DFT results

PBEsol run on Cs2TeCl6 (space group Fm-3m), on the lattice of Rb2TeCl6 finished: lowest optical phonon frequency at Γ (imaginary shown as negative) = 49.78 cm⁻¹
BLYP+D3(BJ) run on ordered GaSe0.5S0.5 (space group P6_3mc) finished: calculated minimum direct energy gap = 0.820 eV
optB88-vdW run on WSSe (space group P-3m1) finished: volume = 20.0 Å³/atom
PBEsol run on ScSbTe2Se, 2D form (remark: doubtful) finished: CBM depth below vacuum = 4.57 eV
rVV10 run on LaNi2Si2 (space group I4/mmm) finished: volume = 16.7 Å³/atom
LDA run on cubic perovskite barium zirconate, +0.8% [111] uniaxial strain finished: lowest optical phonon frequency at Γ (imaginary shown as negative) = 97.83 cm⁻¹, average high-frequency dielectric constant = 4.931; vs experimental value: unstrained BaZrO3 (Pm-3m): electronic permittivity 4
PBE run on W3Pt (space group P2/m) finished: heat of formation = 0.10 eV per atom
LAK run on NbMoN2 (space group P-6m2) finished: average DOS within approximately ±0.2 eV of the Fermi level = 0.426 states/eV per atom